RPBE-D3//r2SCAN+rVV10 gives Ta(NMe2)5 adsorbed on amorphous SiO2 with 4.1 Si-CH3 per nm² (adsorbed without dissociation, 0.69/nm²) (remark: not checked against measurements; one small patch, and a learned potential made the glass) an adsorption energy (negative if bound) of -0.73 eV.